| Crystal | Space group | Case | Method | Density of states within about 0.4 eV of the Fermi level [states/eV per atom] |
|---|---|---|---|---|
| Rh₂Pt | Pnma | neutral rhodium-on-platinum antisite, supercell of 24 atoms | r²SCAN+SOC | 1.462 |